Simulation summary

compound & symmetry & case & functional & remark & result \\
\hline
acetone adsorbed on Ru(0001), with a full layer of H in fcc hollows & - & coverage 0.99 per nm², intact & rev-vdW-DF2 & not checked against measurements; at best metastable, as a reacted form is lower in r2SCAN+rVV10 & E$_{slab}$+ads − E$_{slab}$ − E$_{ads}$,free -0.34 eV \\
H-terminated AlN(0001)-(2×2) with N adatoms & - & reaction In(CH3)3(g) + H* → In(CH3)2* + CH4(g) (exchange with a surface group; the molecule's C atom bonds to the surface group's H atom, and the rest of the molecule stays on the surface) at a surface N adatom, 1.00 nm² cell & transition-state theory on r2SCAN+rVV10 & not checked against measurements; a higher saddle may lie on the way & log10 of the rate in s⁻¹ per unoccupied site for gas-phase reactant at 1 Torr crossing the barrier at 1100 °C -0.8; log10 of the rate in s⁻¹ per unoccupied site for gas-phase reactant at 1 Torr crossing the barrier at 1350 °C -0.5; log10 of the rate in s⁻¹ per unoccupied site for gas-phase reactant at 1 Torr crossing the barrier at 1600 °C -0.3; log10 of the rate constant in s⁻¹ from the adsorbed state at 1100 °C 7.7; log10 of the rate constant in s⁻¹ from the adsorbed state at 1350 °C 8.5; log10 of the rate constant in s⁻¹ from the adsorbed state at 1600 °C 9.0 \\
amorphous mixed oxide of indium, gallium and zinc in the atomic proportions 1:1:4 & - & O atom (bonded to 1 In, 1 Ga and 2 Zn; to 1 Ga and 3 Zn without the defect; 2.83 Å from the defect) at an O vacancy (charge 0; the missing O was bonded to 2 Ga and 1 Zn; nearest metals Ga at 1.4 Å, Ga at 1.6 Å, Zn at 1.7 Å, Ga at 3.1 Å and Ga at 3.5 Å) & LAK on r2SCAN geometries & such values missed their lab check; a learned potential made the glass & NQCC C_Q for ¹⁷O 3.04 MHz \\
4H-SiC & P63mc & Mg on Si's site next to a vacancy of C, on the hexagonal site of Si and the quasi-cubic site of C, net spin 1 μB at charge +1 and 0 μB at charge 0 & DFT-HSE06 & such values missed their lab check & full width at half maximum of the emission band at 0 K for electron capture at charge +1 0.42 eV \\
monoclinic HfO2 & P21/c & N on O's site next to Si on Hf's site, in its lowest form at each charge & DFT-HSE06 & the supercell may bias an open shell's anisotropy; not checked against measurements & (+3/+2) charge transition level above the VBM at +1.5% hydrostatic volume change 2.077 eV; thermodynamic transition level ε(+3/+2) relative to the valence band maximum under -2% biaxial strain in the (001) plane 1.985 eV; ε(+3/+2) − E$_{VBM}$ under [100] uniaxial stress at -1% strain 2.092 eV \\
isolated neutral H–Cd atom pair & - & lowest electronic state found, relative to the separate atoms & scalar-relativistic PBE0 & not checked against measurements & interaction energy at a separation of 1.2 Å 2.395 eV; interaction energy at a separation of 1.3 Å 0.973 eV; interaction energy at a separation of 1.4 Å 0.089 eV; interaction energy at a separation of 1.5 Å -0.434 eV \\
the gas-phase reaction InI3 + H2O → InI2(OH) + HI & - & - & transition-state theory on ωB97M(2)//ωB97M-V & not checked against measurements; the saddle lies below the separated products; the barrier from the reactants' complex may be much higher & log10 of the pseudo-first-order rate constant in s⁻¹ at 100 Pa of co-reactant and 200 °C -5.6; log10 of the pseudo-first-order rate constant in s⁻¹ at 100 Pa of co-reactant and 300 °C -4.0; log10 of the pseudo-first-order rate constant in s⁻¹ at 100 Pa of co-reactant and 400 °C -2.8 \\
dimer-reconstructed Si(100)-(2×1) surface with each dimer atom capped by one Cl & - & etch step (*Si)SiCl3 + *Si-Cl → *Si-*Si + SiCl4(g), where the two that stay were already bonded before the step (SiCl4 leaving, with a neighbour's Cl; once the site has reacted with 2 HCl), 1.18 nm² cell & transition-state theory on RPBE//r2SCAN+rVV10 & r2SCAN+rVV10 missed its lab check on barriers; includes the strain of a crowded layer & base-10 logarithm of the rate constant over the barrier, in s⁻¹, at 25 °C 1.3; base-10 logarithm of the rate constant over the barrier, in s⁻¹, at 250 °C 6.6; base-10 logarithm of the rate constant over the barrier, in s⁻¹, at 600 °C 9.4 \\
amorphous Al$_{2}$O$_{3}$ with 7.2 OH groups/nm² & - & surface O atom (bonded to H, and to Si of the adsorbate; donating an H bond to O; 1.2 Å below the adsorbate-free surface's top heavy atom) beside reacted SiH2 (turned into H3OSi (with OH from the slab, on Al)), coverage 0.90 per nm² & r2SCAN ΔSCF on r2SCAN+rVV10 geometries & its lab check passed, but had no case like this; one small patch, and a learned potential made the glass; the surface is metastable, as it has a lower form; other products may be lower & oxygen 1s ionisation energy referred to the adsorbate-free surface's vacuum level after calibration against a single measured line 537.08 eV; ΔE$_{B}$(O 1s) relative to the substrate line 1.05 eV; O 1s CLS in the initial-state approximation, relative to the substrate peak 0.55 eV; relaxation contribution to the O 1s chemical shift with respect to the substrate peak 0.50 eV \\
ligand-exchange intermediate for MoF$_{5}$(g) + Al(CH$_{3}$)$_{3}$(g) → Mo(CH$_{3}$)F$_{4}$(g) + Al(CH$_{3}$)$_{2}$F(g) & - & doublet, with both the old and the new bonds, off the path & PW6B95-D3(BJ)//ωB97X-D3(BJ) & not checked against measurements & relative enthalpy at 298 K (vs. separated reactants) -144.9 kJ/mol \\
H$_{2}$O* + Cl* → HCl* + OH* step on the (110) surface of CoAl with mixed Al/Co termination & - & - & RPBE//rev-vdW-DF2 & not checked against measurements & reaction energy for separately adsorbed reactants and products 0.84 eV \\
Ce-doped polar orthorhombic HfO$_{2}$ (Pca2₁) with Ce on 6.25% of cation sites & - & (111) film at +1% biaxial strain, one quasi-random Hf30Ce2O64 cell, uniform polarization reversal with the polar and spacer layers swapping roles & r2SCAN+rVV10 & this method missed its lab check; another path to the same state is lower; real films switch at far lower fields & theoretical intrinsic coercivity from the steepest slope of the polarization-reversal path, forward 14.9 MV/cm; ideal coercive field from the steepest point of the switching energy profile, backward 15.1 MV/cm \\
amorphous TiO2 & - & one He atom, at one cell's lowest site, centred 2.49 Å from the nearest atom of the undisturbed glass, closest contact He to O 2.52 Å, at rest & r2SCAN+rVV10 & a learned potential made the glass & Bader topological charge of He -0.02 e; maximum host-atom displacement 0.06 Å; host strain energy 0.01 eV \\
gas-phase reaction Hf(OiPr)4 + NH3 → Hf(NH2)(OiPr)3 + iPrOH & - & - & transition-state theory on PBE0-D3(BJ) & not checked against measurements; the saddle lies below the separated products; the barrier from the reactants' complex may be much higher & log10 of the pseudo-first-order rate constant in s⁻¹ at 100 Pa of co-reactant and 200 °C -3.3; log10 of the pseudo-first-order rate constant in s⁻¹ at 100 Pa of co-reactant and 300 °C -2.6; log10 of the pseudo-first-order rate constant in s⁻¹ at 100 Pa of co-reactant and 400 °C -2.0 \\
InGaZnO$_{4}$ in the amorphous phase & - & Ga atom (bonded to 4 O; 3.81 Å from the defect) at an O vacancy holding one H (charge -1; as H on metal; the missing O was bonded to 3 In and 1 Ga; nearest metals In at 1.6 Å, In at 1.8 Å, In at 2.2 Å, Zn at 3.5 Å and Ga at 3.6 Å) & LAK on r2SCAN geometries & such values missed their lab check; a learned potential made the glass; metals trap two of the electrons, and in HSE06 such forms are almost never as stable as charge +1; the sign means little, as η is near 1 & NQCC C_Q for Ga-71 -15.0 MHz \\
Ru at the coincidence-site interface joining Mo(110) to TiN(001) & - & one solute atom per 0.84 nm², matched at 12:10 surface cells, rotated by 26.2°, TiN strained by -1.9% and -4.1% & RPBE & the same calculation in r2SCAN missed its lab check; an idealized interface, with no sites tried inside the TiN; the fracture surfaces are metastable & ΔW$_{sep}$ per solute atom (Rice-Wang), solute on the Mo fracture surface, negative for embrittlement -0.26 eV \\
gas-phase dissociative ionization e⁻ + PMe2(NHMe) → PMe2⁺ + NHMe + 2 e⁻ & - & - & ωB97M-V//ωB97X-D3(BJ) & not checked against measurements & 0 K thermochemical limit for the reaction 11.01 eV \\
aqueous Si–O cleavage reaction between NH$_{2}$OH (reacting at its O site) and Si(OSiH$_{3}$)(OH)$_{2}$-OSiH$_{3}$ (a molecular model of SiO$_{2}$) & - & 3 further explicit waters, etchant at 1 mol/L, associative path & r2SCAN-D4/SMD//B3LYP-D4 & this method missed its lab check & Gibbs free energy of association of the separated reactants into the reactant complex at 25 °C 12.4 kJ/mol; ΔG of TS1 for Si-O bond formation at 25 °C with respect to the separate reactants 39.6 kJ/mol; G$_{rel}$ of the intermediate (adduct, 25 °C, separated reactants as reference) 32.5 kJ/mol; relative free energy of TS2 at 25 °C (Si-O cleavage, separated reactants taken as zero) 81.6 kJ/mol; product-complex free energy at 25 °C, referenced to the free reactants 34.9 kJ/mol \\
unimolecular decomposition VO(OH)$_{2}$⁻ → OH + VO(OH)⁻ in vacuum & - & - & ωB97M-V//ωB97X-D3(BJ) & not checked against measurements & fragmentation energy at 0 K 4.72 eV \\
AsOI⁺ + I + 2e⁻ channel in electron ionization of gaseous AsOI$_{2}$ & - & - & r2SCAN-D4//ωB97X-D3(BJ) & not checked against measurements & 0 K thermochemical limit for the reaction 10.23 eV \\
MoBr$_{3}$* → MoBr$_{2}$* + Br* on the Si-terminated tetragonal MoSi$_{2}$(112) surface & - & - & harmonic transition-state theory on optB88-vdW//rev-vdW-DF2 & the same calculation in rev-vdW-DF2 missed its lab check on barriers & log10 k$_{fwd}$ (s⁻¹) at 200 °C 11.5; log10 k$_{fwd}$ (s⁻¹) at 300 °C 11.6; log10 k$_{fwd}$ (s⁻¹) at 400 °C 11.7; log10 of the backward rate constant in site⁻¹ s⁻¹ at 300 °C and unit coverages 8.2 \\
zinc-blende ZnS(110), with one H2S for each top Zn, a third of them split into SH and H & - & Hf atom (in Cl3Hf; bonded to 3 Cl, and to 3 S of the surface) of the adsorbed product of the step S-H* + HfCl4 → S-HfCl3* + HCl, coverage 0.82 per nm² & HSE06 ΔSCF on r2SCAN+rVV10 geometries & not checked against measurements; the surface is metastable, as it has a lower form; the product may have lower forms; less sure, as electrons probably drifted into a level that the hole pulls down; less sure for a transition metal in a compound & Hf 4f7/2 binding energy shift relative to Hf bonded to 4 Cl in gas-phase HfCl$_{4}$ -2.33 eV \\
the reaction CCCCC* → CCC* + C2* on Ir(111) & - & - & harmonic transition-state theory on RPBE//rev-vdW-DF2 & - & log10 k$_{fwd}$ (s⁻¹) at 200 °C -5.2; log10 k$_{fwd}$ (s⁻¹) at 300 °C -2.1; log10 k$_{fwd}$ (s⁻¹) at 400 °C 0.1; log10 of the backward rate constant in site⁻¹ s⁻¹ at 300 °C and unit coverages 2.0 \\
amorphous In-Ga-Zn oxide (In:Ga:Zn = 3:1:2) & - & Zn atom (bonded to 4 O at 1.94 to 2.00 Å) (the lower in coupling of 2 such), defect-free, quenched sample 2 & r2SCAN with semicore states & such values missed their lab check; a learned potential made the glass & ⁶⁷Zn quadrupolar coupling constant C_Q 6.6 MHz \\